First-principles data

As substituting for Si at the (114)[1-10] symmetric tilt grain boundary in C11b MoSi2, substituting for Si 1.6 Å from the boundary plane, one solute atom per 0.81 nm²
functional: DFT-r2SCAN
remark: not checked against measurements
segregation energy E_seg (zero: solute substituting in bulk MoSi₂, negative: bound): -0.10 eV